Calculations on 2H-MoSe2 (P63/mmc) with 6.25% of the Se atoms replaced by As (2.0×10²¹ cm⁻³) (neutral dopants periodically arranged in the layered bulk, cell fixed to the undoped r2SCAN+rVV10 one, spin-orbit interaction omitted) with LAK on r2SCAN+rVV10 geometries (remark: not checked against measurements) yield an energy of the conduction valley at 0.25 of the way from K to H relative to the band edge (undoped host) of 0.172 eV, a change on doping in the energy of the conduction valley at 0.25 of the way from K to H relative to the band edge of 0.012 eV, a depth of the valence valley at K below the valence band edge (undoped host) of 0.315 eV and a change on doping in the depth of the valence valley at K below the valence band edge of 0.181 eV. With LAK on r2SCAN+rVV10 geometries, we obtain for 2H-WS2 (space group P63/mmc) with Cl replacing 2.08% of the S atoms (7.7×10²⁰ cm⁻³) (neutral dopants periodically arranged in the layered bulk, cell fixed to the undoped r2SCAN+rVV10 one, spin-orbit interaction omitted) (remark: not checked against measurements; its carriers are neither clearly free nor bound) an energy of the conduction valley at 0.25 of the way from K to H relative to the band edge (undoped host) of 0.163 eV and a change on doping in the energy of the conduction valley at 0.25 of the way from K to H relative to the band edge of 0.086 eV.